DFT results

ordered Ba₀.₅Ca₀.₅SnO₃ (space group Fm-3m) | DFT-PBE (remark: doubtful: the cell and its end members may not have kept one structure) | mixing enthalpy with respect to Pm-3m BaSnO₃ and Pm-3m CaSnO₃: 9.127 meV/atom